CaSc2Rh3 intermetallic in No. 123 / DFT-r2SCAN / ΔE_f -0.86 eV per atom
stannite-type Ag2ZnSnS4 / DFT (LDA) (remark: doubtful: it includes the strain energy of another functional's geometry) / ΔE_f -0.43 eV per atom
ScZrCu6 intermetallic in No. 123 / optB86b-vdW (remark: doubtful: it includes the strain energy of another functional's geometry) / ΔE_f 0.03 eV per atom
yttrium cobalt germanide (Y2CoGe3) in No. 8 / PET-OMat-S (machine-learned potential) / ΔE_f -0.65 eV per atom
Nb6PtGa intermetallic in No. 200 / OFR2 / ΔE_f -0.33 eV per atom
barium ruthenium hydride (Ba2RuH6) in No. 225 / DFT-r2SCAN / ΔE_f -0.67 eV per atom
RuAgGaAl in F-43m / DFT-HSE06 / ΔE_f -0.21 eV per atom
Cr2CSn in No. 194 / DFT-PBEsol / ΔE_f -0.02 eV per atom
barium copper germanide (BaCuGe3) in No. 107 / DFT-PBEsol / ΔE_f -0.42 eV per atom
GaAl2P3 in Cmc21 / r²SCAN+D3(BJ)-ATM / ΔE_f -0.65 eV per atom
ZrTiPd in Cmcm / DFT-r2SCAN / ΔE_f -0.45 eV per atom
NbMn4Cd intermetallic in No. 216 / MACE-MPA-0 (machine-learned potential) / ΔE_f 0.03 eV per atom
W2Re2TeSSe6 in No. 6 / SevenNet-l3i5 (machine-learned potential) (remark: doubtful: it includes the strain energy of another functional's geometry) / ΔE_f -0.35 eV per atom
K2CdBr2Cl2 in No. 12 / vdW-DF2 / ΔE_f -1.74 eV per atom
beryllium hydride (BeH2) in No. 122 / LAK (remark: doubtful: it includes the strain energy of another functional's geometry) / ΔE_f -0.10 eV per atom [lab value: BeH2 (phase not stated): formation enthalpy = -19 kJ/mol (298 K)]
tantalum titanium molybdenum sulfide (TaTiMoS6) in No. 156 / DFT-PBEsol (remark: doubtful: it includes the strain energy of another functional's geometry) / ΔE_f -1.17 eV per atom
titanium niobium carbide (TiNb5C3) in No. 146 / SevenNet-0 (machine-learned potential) / ΔE_f -0.57 eV per atom
AuInSn intermetallic in No. 186 / DFT-r2SCAN / ΔE_f -0.13 eV per atom
cobalt hafnium tantalum silicide (Co4HfTaSi4) in No. 65 / MACE-MPA-0 (machine-learned potential) / ΔE_f -0.63 eV per atom
MgSnBi2 in I-42d / DFT (LDA) (remark: doubtful: it includes the strain energy of another functional's geometry) / ΔE_f 0.03 eV per atom
MgLu2Al7 intermetallic in No. 115 / DFT-r2SCAN / ΔE_f -0.18 eV per atom
ScZr3Sn2 intermetallic in No. 115 / DFT-HSE06 (remark: doubtful: it includes the strain energy of another functional's geometry) / ΔE_f -0.52 eV per atom
Hf2IrCu intermetallic in No. 225 / r²SCAN+rVV10 / ΔE_f -0.59 eV per atom
ZrNiCuAl intermetallic in No. 216 / MS-PBEl / ΔE_f -0.53 eV per atom
Ta2Ti3C2N3 in No. 187 / MACE-MPA-0 (machine-learned potential) / ΔE_f -0.91 eV per atom
GaBP2 in No. 115 / PET-OMat-S (machine-learned potential) / ΔE_f -0.20 eV per atom
SrCu2SiSe4 in I-42m / DFT-r2SCAN / ΔE_f -0.84 eV per atom
KAgGa2S4 in I-42m / DFT-r2SCAN / ΔE_f -0.81 eV per atom
Cu6MgAl intermetallic in No. 225 / WC / ΔE_f -0.12 eV per atom
Hf2TiMoN4 in P2/m / MACE-MPA-0 (machine-learned potential) / ΔE_f -1.40 eV per atom
TiMoGeSi3 in No. 5 / MS2 (remark: doubtful: it includes the strain energy of another functional's geometry) / ΔE_f -0.35 eV per atom
RhAl3 intermetallic in No. 194 / TPSS / ΔE_f -0.60 eV per atom